Calculated properties

Compound	Space group	Case	Method	Result
trigonal Al3Cu4Ir	P3m1	-	MACE-MPA-0 (machine-learned potential)	lowest optical phonon at the zone centre (negative if imaginary) 39.91 cm⁻¹
monoclinic Bi4InTl3Ba4	Cm	-	PET-OMat-S (machine-learned potential)	lowest optical phonon at the zone centre (negative if imaginary) 29.90 cm⁻¹
Sc2Se	P4/nmm	on the lattice of Sc2S	HSE	lowest optical phonon at the zone centre (negative if imaginary) 99.46 cm⁻¹
monoclinic Cd2BaK2O4	C2/m	-	r²SCAN	lowest optical phonon at the zone centre (negative if imaginary) 70.72 cm⁻¹
monoclinic Y4ScInSb6	Cm	-	r²SCAN	lowest optical phonon at the zone centre (negative if imaginary) 30.66 cm⁻¹
tetragonal SnZn2AuLa	I4mm	-	SevenNet-l3i5 (machine-learned potential)	lowest optical phonon at the zone centre (negative if imaginary) 18.03 cm⁻¹
tetragonal Al3Ni4W	I4/mmm	-	GGA-PBEsol	lowest optical phonon at the zone centre (negative if imaginary) 67.76 cm⁻¹
monoclinic PbHgAg2STe3	Cm	-	LDA	lowest optical phonon at the zone centre (negative if imaginary) 25.88 cm⁻¹
orthorhombic GaTiSi	Cmcm	biaxially strained by -2.4% in the (001) plane	r²SCAN	lowest optical phonon at the zone centre (negative if imaginary) 116.3 cm⁻¹
tetragonal Al2CuTi	P4/mmm	lattice parameters set to ScCuAl2 values	HSE	lowest optical phonon at the zone centre (negative if imaginary) 110.6 cm⁻¹
monoclinic ordered Cd0.4Zn0.6O	Cm	uniaxial strain ∥ [100]: -1.2%	HSE	lowest optical phonon at the zone centre (negative if imaginary) 61.29 cm⁻¹
cubic AlTiIrNb	F-43m	lattice parameters set to NbIrCuAl values	HSE	lowest optical phonon at the zone centre (negative if imaginary) 201.5 cm⁻¹
orthorhombic SnCa2O4	Pbam	under 6 GPa pressure	r²SCAN	lowest optical phonon at the zone centre (negative if imaginary) 111.0 cm⁻¹; mean electronic relative permittivity 3.659; long-wavelength refractive index (mean over directions) 1.913
rock-salt BaTe	Fm-3m	biaxially strained by -0.75% in the (001) plane	GGA-PBEsol	lowest optical phonon at the zone centre (negative if imaginary) 93.29 cm⁻¹; mean lattice thermal conductivity at 300 K 8.615 W/(m K); lattice thermal conductivity across the c axis at 300 K 9.050 W/(m K); lattice thermal conductivity along the c axis at 300 K 7.745 W/(m K); mean lattice thermal conductivity at 300 K with a single isotope of each element 8.851 W/(m K)
monoclinic SnHgSTe	C2/m	lattice parameters set to PbSnSTe values	GGA-PBEsol	lowest optical phonon at the zone centre (negative if imaginary) -56.34 cm⁻¹
monoclinic IrCo5	C2/m	-	GGA-PBEsol	lowest optical phonon at the zone centre (negative if imaginary) 113.6 cm⁻¹
monoclinic ordered CdSnAs0.5Sb1.5	C2	uniaxial strain ∥ [100]: +1.5%	r²SCAN	lowest optical phonon at the zone centre (negative if imaginary) 37.27 cm⁻¹
CsRb2At3	P-3m1	+1% biaxial strain in the (0001) plane	GGA-PBEsol	lowest optical phonon at the zone centre (negative if imaginary) 29.57 cm⁻¹; mean electronic relative permittivity 3.164; long-wavelength refractive index (mean over directions) 1.779; birefringence (extraordinary less ordinary index) 0.001
orthorhombic ordered Mg0.8Zn0.2S0.4Se0.6	Imm2	biaxially strained by +1.5% in the (001) plane	GGA-PBEsol	lowest optical phonon at the zone centre (negative if imaginary) 52.26 cm⁻¹; mean electronic relative permittivity 4.927; long-wavelength refractive index (mean over directions) 2.220
hexagonal Nb2Ca4O9	P63/m	-	GGA-PBEsol	lowest optical phonon at the zone centre (negative if imaginary) -78.76 cm⁻¹; mean electronic relative permittivity 3.931; long-wavelength refractive index (mean over directions) 1.983; birefringence (extraordinary less ordinary index) -0.145
BeAg2PbTe3Se	P1	-	GGA-PBEsol	lowest optical phonon at the zone centre (negative if imaginary) 30.90 cm⁻¹
InNbO4	C2/m	on the lattice of GaNbO4	GGA-PBEsol	lowest optical phonon at the zone centre (negative if imaginary) -86.18 cm⁻¹; mean electronic relative permittivity 4.500; long-wavelength refractive index (mean over directions) 2.121
orthorhombic Cu2GeSe2Te	Imm2	-	GGA-PBEsol	lowest optical phonon at the zone centre (negative if imaginary) 51.28 cm⁻¹
L21 Fe2MnSi	-	strained +3.6% in shear between [110] and [001]	r²SCAN	lowest optical phonon at the zone centre (negative if imaginary) 252.6 cm⁻¹
cubic GaPd2Mn	Fm-3m	-	GGA-PBEsol	lowest optical phonon at the zone centre (negative if imaginary) 126.0 cm⁻¹
tetragonal AlTa4Ge	I422	-	GGA-PBEsol	lowest optical phonon at the zone centre (negative if imaginary) 93.63 cm⁻¹
tetragonal SnPtPd2	P4/mmm	biaxially strained by -3% in the (001) plane	HISS	lowest optical phonon at the zone centre (negative if imaginary) 85.52 cm⁻¹
tetragonal ZnPb3S4	P4/mmm	-	HISS	lowest optical phonon at the zone centre (negative if imaginary) -153.9 cm⁻¹
monoclinic CaAsN	P21/m	-	HSE	lowest optical phonon at the zone centre (negative if imaginary) 87.93 cm⁻¹
Sc2Ru3In	Cmmm	-	PET-MAD-S 1.6 (machine-learned potential)	lowest optical phonon at the zone centre (negative if imaginary) 83.62 cm⁻¹
orthorhombic ordered Cd0.2Mg0.8S0.2Se0.8	Imm2	-	PET-OMAD-S (machine-learned potential)	lowest optical phonon at the zone centre (negative if imaginary) 37.12 cm⁻¹; mean lattice thermal conductivity at 300 K 4.772 W/(m K); mean lattice thermal conductivity at 300 K with a single isotope of each element 4.905 W/(m K)
rhombohedral GaAl4As3Bi2	R3m	-	r²SCAN	lowest optical phonon at the zone centre (negative if imaginary) 29.55 cm⁻¹; mean lattice thermal conductivity at 300 K 18.38 W/(m K); lattice thermal conductivity across the c axis at 300 K 23.36 W/(m K); mean lattice thermal conductivity at 300 K with a single isotope of each element 18.42 W/(m K)